First-principles data

We ran hybrid DFT (HSE06) on a pair made of a P vacancy and Si at the In position in zinc-blende indium phosphide (F-43m) (remark: at or just beyond a band edge in HSE06) and found that its acceptor ionization energy (0/−) is 1.42 eV and its E_CBM - E(0/−) is -0.07 eV.
We ran hybrid DFT (HSE06) on Al at the Mg position in ZnMg2N2 (I4/mmm) (remark: further charges may be stable) and found that its E(+/0) - E_VBM is 1.29 eV and its donor ionization energy (+/0) is 0.04 eV.
We ran PBE0 on Al on Si's site next to Y on Zr's site in ZrSiO4 (I41/amd) and found that its acceptor ionization energy (0/−) is 0.80 eV and its E(−/2−) - E_VBM is 1.54 eV.
When an O vacancy in Cs2O2 (cesium peroxide) (Immm) is calculated with r²SCAN+rVV10 with HSE06 band edges, the acceptor ionization energy (0/−) is 3.19 eV and the E_CBM - E(0/−) is 0.04 eV.
We ran hybrid DFT (HSE06) on a pair made of the H interstitial and N at the O position in cassiterite (tin dioxide) (remark: N_O–H_i(+5) may not be converged; the host may rearrange around N_O–H_i(+5)) and found that its E(5+/2+) - E_VBM is 0.49 eV and its E_CBM - E(5+/2+) is 2.35 eV.
We ran hybrid DFT (HSE06) on the O self-interstitial in Te2SO7 (Pmn21) (remark: The perfect crystal gains by a distortion that a defect or a carrier set off in another calculation, so it is probably unstable at 0 K, and these numbers are for the undistorted form) and found that its E(2+/+) - E_VBM is 0.70 eV, its E_CBM - E(2+/+) is 3.75 eV, its E(+/0) - E_VBM is 1.10 eV, its donor ionization energy (+/0) is 3.35 eV, its E(0/2−) - E_VBM is 1.70 eV and its E_CBM - E(0/2−) is 2.75 eV.
We ran r²SCAN+rVV10 with HSE06 band edges on the P self-interstitial in AlK3P2 (P-1) (remark: further charges may be stable) and found that its acceptor ionization energy (0/−) is 0.79 eV and its E_CBM - E(0/−) is 0.61 eV.
When N at the Se position in Rb2Se2 (P-62m) (site 2e at 0 0 0.3) is calculated with hybrid DFT (HSE06), the E(+/0) - E_VBM is 1.08 eV and the donor ionization energy (+/0) is 0.80 eV.
We ran r²SCAN with HSE06 band edges on an O vacancy in ZnY2O4 (C2/m) (site 4i at 0.08 0 0.65) (remark: further charges may be stable) and found that its E(2+/+) - E_VBM is 3.59 eV, its E_CBM - E(2+/+) is 1.04 eV, its E(+/0) - E_VBM is 4.16 eV and its donor ionization energy (+/0) is 0.47 eV.
We ran r²SCAN with HSE06 band edges on the H interstitial in GaLu5S9 (P-1) and found that its E(+/−) - E_VBM is 2.02 eV and its E_CBM - E(+/−) is 0.74 eV.
We ran r²SCAN with HSE06 band edges on the Ba self-interstitial in ordered Ba1.5Ca0.5Si (Ibam) (remark: further charges may be stable) and found that its E(2+/+) - E_VBM is 0.33 eV, its E_CBM - E(2+/+) is 0.01 eV, its E(+/0) - E_VBM is 0.34 eV and its donor ionization energy (+/0) is 0.00 eV.
We ran hybrid DFT (HSE06) on Se at the As position in GeAs2O4 (P21/c) (site 4e at 0.38 0.14 -0.0) and found that its E(+/−) - E_VBM is 1.75 eV, its E_CBM - E(+/−) is 2.23 eV, its E(−/3−) - E_VBM is 1.99 eV and its E_CBM - E(−/3−) is 1.99 eV.
We ran hybrid DFT (HSE06) on Cl at the O position in Sn2MgO5 (Cmcm) (site 8f at 0 0.05 0.12) (remark: further charges may be stable) and found that its E(+/0) - E_VBM is 3.55 eV and its donor ionization energy (+/0) is 0.05 eV.
We ran DD-RSH-CAM on the Te self-interstitial in wurtzite magnesium telluride and found that its E(2+/+) - E_VBM is 0.77 eV, its E_CBM - E(2+/+) is 3.31 eV, its E(+/0) - E_VBM is 0.86 eV, its donor ionization energy (+/0) is 3.21 eV, its E(0/2−) - E_VBM is 2.78 eV and its E_CBM - E(0/2−) is 1.29 eV.
When Pm at the Te position in Cu10Te4S13 (Cm) (site 2a at 0.21 0 0.53) is calculated with r²SCAN with HSE06 band edges (remark: 4f levels left out), the E(+/−) - E_VBM is 0.50 eV and the E_CBM - E(+/−) is 0.75 eV.
We ran PBE0 on a pair made of Zn at the Ga position and Hf at the Ga position in monoclinic gallium oxide and found that its E(+/0) - E_VBM is 0.96 eV.
We ran r²SCAN with HSE06 band edges on the H interstitial in ordered Ga0.2Al0.8P (Imm2) and found that its E(+/−) - E_VBM is 1.32 eV and its E_CBM - E(+/−) is 0.95 eV.
When a pair made of the Cu interstitial and La at the Al position in α-alumina (R-3c) is calculated with hybrid DFT (HSE06) (remark: La_Al–Cu_i(+4) may not be converged), the E(4+/3+) - E_VBM is 0.01 eV and the E_CBM - E(4+/3+) is 8.10 eV.
We ran r²SCAN with HSE06 band edges on Mg at the In position in calcite-type indium borate (remark: further charges may be stable) and found that its acceptor ionization energy (0/−) is 1.23 eV and its E_CBM - E(0/−) is 3.48 eV.
When the H interstitial in ordered Mg0.5Cd0.5Se (P-4m2) is calculated with hybrid DFT (HSE06), the E(+/−) - E_VBM is 1.85 eV and the E_CBM - E(+/−) is 0.64 eV.
We ran hybrid DFT (HSE06) on a S vacancy in GaBi3S6 (Cmc21) (site 8b at 0.16 0.03 0.29) (remark: further charges may be stable) and found that its E(2+/0) - E_VBM is 1.60 eV and its E_CBM - E(2+/0) is 0.54 eV.
When Ge vacancy in ilmenite-type MgGeO3 (R-3) is calculated with hybrid DFT (HSE06), the E(3−/4−) - E_VBM is 3.73 eV and the E_CBM - E(3−/4−) is 2.20 eV.
When Cl at the Te position in zinc-blende cadmium telluride is calculated with hybrid DFT (HSE06) (remark: further charges may be stable), the E(+/0) - E_VBM is 1.56 eV and the donor ionization energy (+/0) is 0.01 eV. Measurements on CdTe (F-43m) find a defect level below the conduction band of 0.014 eV (for Cl, donor on Te site). Measurements on CdTe (zinc blende, F-43m) find a defect level below the conduction band of 0.014 eV (for Cl, donor, Cl on Te site, charge state +).
We ran DD-RSH-CAM on interstitial H in Sc2O2S (P63/mmc) and found that its E(+/−) - E_VBM is 2.21 eV and its E_CBM - E(+/−) is 1.60 eV.